{"formula": "HgU2I6", "sg": "P-31m", "xc": "r2SCAN+rVV10", "μ_0M [T]": 0.16}